Computed values

According to r²SCAN, a neutral Ge vacancy in V6GeSb [Pm-3] (32-atom cell, from the pure elements) has a defect formation energy of 5.7 eV.